First-principles data

ordered Ga₀.₂₅Al₀.₇₅B in R3̄m, #166; r2SCAN; net magnetic moment μ 0.00 μB/atom
MgCdSb4 in F222, temperature: 300; Boltzmann equation in r2SCAN+rVV10; orientation-averaged phonon thermal conductivity at 300 K from r²SCAN Boltzmann transport calculations 2.37 W/(m K); lowest directional κL at 300 K (r2SCAN, phonon BTE) 1.71 W/(m K); κph anisotropy ratio (max/min, 300 K, r2SCAN-BTE) 1.70; mean relative phonon linewidth at 300 K (BTE, r2SCAN) 1.53 %; ratio of coherence conductivity κc to total lattice thermal conductivity κL at 300 K (BTE with the r2SCAN functional) 2.27 %
Th3SnO8 in Pca21, (121) surface; r2SCAN; surface formation energy 1.23 J/m^2
Li₆C₃Cl₂ in Pbca, #61; HSE06; calculated Eg (direct) 3.47 eV; density 1.71 g/cc; ΔE vs. competing phases 34 meV/atom
NaFePO4 in P21/c; r2SCAN+U; calculated E_gap 2.88 eV
Li4LuSc3C2O4 in C2/m; r2SCAN; E_form -2.03 eV/atom
zinc indium tin oxide ZnIn₂₂SnO₃₂ in R3m, #160; r2SCAN+rVV10; energy width of the hyperbolic regime 0.00 eV; C* 37; L* colour parameter 46; CIELAB red–green component 24; colour coordinate b* 27; total solar absorptance of a smooth, flat surface 73 %
copper cadmium oxide Cu₂CdO₄ in I4₁/a, #88; r2SCAN; shear modulus 56 GPa; elastic modulus 150 GPa
CoRhAl₆ intermetallic in P31m, #157; r2SCAN; E_form -0.52 eV/atom
CsTlNi₂Mo₃O₁₂ in P2₁3, #198; r2SCAN+U (remark: the magnetic order is undecided); maximum local moment m_max 1.72 Bohr magnetons; magnetization 0.00 T; ferromagnetic stabilization energy relative to the lowest competing magnetic order -2 meV per magnetic atom
Ti2O3 in C2/m; r2SCAN; maximum local moment m_max 0.34 Bohr magnetons; magnetization 0.00 T; magnitude of the spin polarization at the Fermi level 0.00 %; ferromagnetic stabilization energy relative to the lowest competing magnetic order -5.9 meV per magnetic atom
Mg2Ti2WN5 in P63/mmc; r2SCAN; net magnetic moment μ 0.00 μB/atom
AlBN₂ in I4̄2d, #122; HSE06; net magnetic moment μ 0.00 μB/atom
niobium(IV) selenide in P6₃/mmc, #194, wavelength: 633, thickness: 10; PBEsol, for the best-conducting or the mean polarisation (remark: above a zero of ε1 at 0.89 eV that is too damped to count); lowest plasmon excitation energy (polarization-averaged or polarized along the best-conducting direction) 20.60 eV
Rb10Pt9S14 in R3m; r2SCAN; shear modulus 5 GPa; elastic modulus 15 GPa
Ir8Pt8BeSi7 in F-43m; r2SCAN; E_form -0.67 eV/atom